DFT results

crystal  symmetry  case  theory  a_iso(⁷Li) [MHz]  axial component b of the ⁷Li hyperfine tensor (A∥ = A_iso + 2b) [MHz]  ⁷Li quadrupolar coupling constant CQ [MHz]  N↑ − N↓ in the atom's Voronoi cell [electrons]
InGaZnO4  P2/m  Li on Zn's site next to Zn on Ga's site, Ga and Zn ordered in rows, charge -1, spin 1/2, about C1 symmetry, nucleus: Li with 4 O at 1.95 to 1.99 Å, part of the defect, 1.95 Å from the atom with the most spin  DD-PBE0 on HSE06 geometries  -3.57  2.95  -0.07  -0.005